{"formula": "La₂Ir₂In₃", "sg": "C2/m, #12", "xc": "r²SCAN", "5s-projected electron count per In site in the occupied bands": 1.1, "occupied In 5s band centre relative to E_F [eV]": -6.05, "5p-projected electron count per In site in the occupied bands": 2.0, "occupied In 5p band centre relative to E_F [eV]": -2.98}
{"formula": "KC₄O₃SF₉", "sg": "P1̄, #2", "xc": "r2SCAN+rVV10", "3p-projected electron count per S site in the occupied bands": 1.6, "occupied S 3p band center relative to the valence band maximum [eV]": -6.07, "2p-projected electron count per F site in the occupied bands": 5.2, "occupied F 2p band center relative to the valence band maximum [eV]": -5.44}
{"formula": "CaNiO₃", "sg": "R3̄c, #167", "xc": "r2SCAN+U", "3d-projected electron count per Ni site in the occupied bands": 8.0, "occupied Ni 3d band centre relative to E_F [eV]": -3.72, "2p-projected electron count per O site in the occupied bands": 5.0, "occupied O 2p band centre relative to E_F [eV]": -2.36}
{"formula": "Cs₂KNiBr₆", "sg": "P3̄m1, #164", "xc": "r2SCAN+U+rVV10", "5p-projected electron count per Cs site in the occupied bands": 6.0, "occupied Cs 5p band centre relative to E_F [eV]": -6.81, "3p-projected electron count per K site in the occupied bands": 6.0, "occupied K 3p band centre relative to E_F [eV]": -12.13, "3d-projected electron count per Ni site in the occupied bands": 8.3, "occupied Ni 3d band centre relative to E_F [eV]": -3.47}
{"formula": "Mg₃ZrAg₄", "sg": "P4/mmm, #123", "xc": "r²SCAN", "4d-projected electron count per Zr site in the occupied bands": 3.2, "occupied Zr 4d band centre relative to E_F [eV]": -1.63, "4d-projected electron count per Ag site in the occupied bands": 9.8, "occupied Ag 4d band centre relative to E_F [eV]": -5.29}
{"formula": "ordered CuGa₀.₅Al₀.₅Te₂", "sg": "I4̄2m, #121", "xc": "r2SCAN+rVV10", "5s-projected electron count per Te site in the occupied bands": 1.7, "occupied Te 5s band center relative to the valence band maximum [eV]": -11.96, "5p-projected electron count per Te site in the occupied bands": 4.5, "occupied Te 5p band center relative to the valence band maximum [eV]": -3.47}
{"formula": "ScTi₂In₄", "sg": "I4/mmm, #139", "xc": "r²SCAN", "3d-projected electron count per Sc site in the occupied bands": 1.8, "occupied Sc 3d band centre relative to E_F [eV]": -1.34, "3d-projected electron count per Ti site in the occupied bands": 2.9, "occupied Ti 3d band centre relative to E_F [eV]": -1.34, "5s-projected electron count per In site in the occupied bands": 1.1, "occupied In 5s band centre relative to E_F [eV]": -6.12}
{"formula": "Ca₈MgRh₂", "sg": "C2/m, #12", "xc": "r²SCAN", "4d-projected electron count per Rh site in the occupied bands": 9.1, "occupied Rh 4d band centre relative to E_F [eV]": -1.84}
{"formula": "AgCuF₃", "sg": "P1̄, #2", "xc": "r²SCAN", "4d-projected electron count per Ag site in the occupied bands": 10, "occupied Ag 4d band center relative to the valence band maximum [eV]": -0.92, "3d-projected electron count per Cu site in the occupied bands": 9.1, "occupied Cu 3d band center relative to the valence band maximum [eV]": -1.97, "2p-projected electron count per F site in the occupied bands": 5.7, "occupied F 2p band center relative to the valence band maximum [eV]": -4.31}
{"formula": "Hf4GaAl", "sg": "P4/mcc", "xc": "r²SCAN", "5d-projected electron count per Hf site in the occupied bands": 3.0, "occupied Hf 5d band centre relative to E_F [eV]": -1.20, "4s-projected electron count per Ga site in the occupied bands": 1.0, "occupied Ga 4s band centre relative to E_F [eV]": -6.61, "4p-projected electron count per Ga site in the occupied bands": 2.5, "occupied Ga 4p band centre relative to E_F [eV]": -2.42}
{"formula": "Cs₅Sb₂Br₁₂", "sg": "C2/m, #12", "xc": "r2SCAN+rVV10", "5p-projected electron count per Cs site in the occupied bands": 6.0, "occupied Cs 5p band centre relative to E_F [eV]": -7.74, "5s-projected electron count per Sb site in the occupied bands": 1.8, "occupied Sb 5s band centre relative to E_F [eV]": -8.16, "5p-projected electron count per Sb site in the occupied bands": 2.2, "4p-projected electron count per Br site in the occupied bands": 5.5}
{"formula": "Ra3MgTaNbO9", "sg": "P3m1", "xc": "r²SCAN", "5d-projected electron count per Ta site in the occupied bands": 2.4, "occupied Ta 5d band center relative to the valence band maximum [eV]": -3.02, "4d-projected electron count per Nb site in the occupied bands": 2.6, "occupied Nb 4d band center relative to the valence band maximum [eV]": -3.12, "2p-projected electron count per O site in the occupied bands": 5.1, "occupied O 2p band center relative to the valence band maximum [eV]": -1.73}
{"formula": "C10H13NO6", "sg": "P1", "xc": "r2SCAN+rVV10", "2p-projected electron count per N site in the occupied bands": 3.9, "occupied N 2p band center relative to the valence band maximum [eV]": -7.23}
{"formula": "Sc₅Bi₂Sb₂", "sg": "Cmce, #64", "xc": "r²SCAN", "3d-projected electron count per Sc site in the occupied bands": 1.9, "occupied Sc 3d band centre relative to E_F [eV]": -2.08, "6s-projected electron count per Bi site in the occupied bands": 1.7, "occupied Bi 6s band centre relative to E_F [eV]": -11.44, "6p-projected electron count per Bi site in the occupied bands": 4.0, "occupied Bi 6p band centre relative to E_F [eV]": -2.93}
{"formula": "MgMn₅Ti(PO₄)₆", "sg": "P1, #1", "xc": "r2SCAN+U", "3d-projected electron count per Mn site in the occupied bands": 5.0, "occupied Mn 3d band center relative to the valence band maximum [eV]": -3.30, "3d-projected electron count per Ti site in the occupied bands": 1.9, "occupied Ti 3d band center relative to the valence band maximum [eV]": -5.45, "3p-projected electron count per P site in the occupied bands": 1.0, "occupied P 3p band center relative to the valence band maximum [eV]": -6.48}
{"formula": "Rb₅Au₂Te", "sg": "I4/mcm, #140", "xc": "r²SCAN", "4p-projected electron count per Rb site in the occupied bands": 6.0, "occupied Rb 4p band centre relative to E_F [eV]": -13.42, "5d-projected electron count per Au site in the occupied bands": 9.9, "occupied Au 5d band centre relative to E_F [eV]": -4.40, "5s-projected electron count per Te site in the occupied bands": 1.9, "occupied Te 5s band centre relative to E_F [eV]": -11.08}
{"formula": "ScHf₂InC", "sg": "P4/mmm, #123", "xc": "r²SCAN", "3d-projected electron count per Sc site in the occupied bands": 1.8, "occupied Sc 3d band centre relative to E_F [eV]": -2.37, "5d-projected electron count per Hf site in the occupied bands": 3.0, "occupied Hf 5d band centre relative to E_F [eV]": -2.69, "5s-projected electron count per In site in the occupied bands": 1.1, "occupied In 5s band centre relative to E_F [eV]": -6.62}
{"formula": "Sc2CoPt9", "sg": "P4/mmm", "xc": "r²SCAN", "3d-projected electron count per Sc site in the occupied bands": 1.9, "occupied Sc 3d band centre relative to E_F [eV]": -3.19, "3d-projected electron count per Co site in the occupied bands": 7.5, "occupied Co 3d band centre relative to E_F [eV]": -3.02, "5d-projected electron count per Pt site in the occupied bands": 9.0, "occupied Pt 5d band centre relative to E_F [eV]": -3.47}
{"formula": "Ba5Sr2Ca5", "sg": "C2/m", "xc": "r²SCAN", "5p-projected electron count per Ba site in the occupied bands": 6.0, "occupied Ba 5p band centre relative to E_F [eV]": -14.60}
{"formula": "Ti₂PdPtCu₂Al₂", "sg": "P4̄m2, #115", "xc": "r²SCAN", "3d-projected electron count per Ti site in the occupied bands": 2.9, "occupied Ti 3d band centre relative to E_F [eV]": -2.23, "4d-projected electron count per Pd site in the occupied bands": 9.2, "occupied Pd 4d band centre relative to E_F [eV]": -4.16, "5d-projected electron count per Pt site in the occupied bands": 8.9, "occupied Pt 5d band centre relative to E_F [eV]": -4.40}
{"formula": "LaLuO3", "sg": "R-3c", "xc": "r²SCAN", "5d-projected electron count per La site in the occupied bands": 1.2, "occupied La 5d band center relative to the valence band maximum [eV]": -2.58, "4f-projected electron count per La site in the occupied bands": 0.2, "occupied La 4f band center relative to the valence band maximum [eV]": -1.78, "5d-projected electron count per Lu site in the occupied bands": 1.2, "occupied Lu 5d band center relative to the valence band maximum [eV]": -2.74}
{"formula": "Ruddlesden–Popper Nd₂Ti₂O₅S₂", "xc": "r²SCAN", "5d-projected electron count per Nd site in the occupied bands": 1.6, "occupied Nd 5d band center relative to the valence band maximum [eV]": -3.38, "3d-projected electron count per Ti site in the occupied bands": 2.0, "occupied Ti 3d band center relative to the valence band maximum [eV]": -4.59, "2p-projected electron count per O site in the occupied bands": 4.9, "occupied O 2p band center relative to the valence band maximum [eV]": -3.76}
{"formula": "Sc(BF₄)₃", "sg": "P6₃/m, #176", "xc": "r²SCAN", "3d-projected electron count per Sc site in the occupied bands": 0.9, "occupied Sc 3d band center relative to the valence band maximum [eV]": -3.87, "2p-projected electron count per B site in the occupied bands": 0.8, "occupied B 2p band center relative to the valence band maximum [eV]": -4.55, "2p-projected electron count per F site in the occupied bands": 5.5, "occupied F 2p band center relative to the valence band maximum [eV]": -2.30}
{"formula": "Cs3RbCd2Sn2", "sg": "Pm", "xc": "r²SCAN", "5s-projected electron count per Sn site in the occupied bands": 1.7, "occupied Sn 5s band center relative to the valence band maximum [eV]": -6.23, "5p-projected electron count per Sn site in the occupied bands": 3.9, "occupied Sn 5p band center relative to the valence band maximum [eV]": -0.94}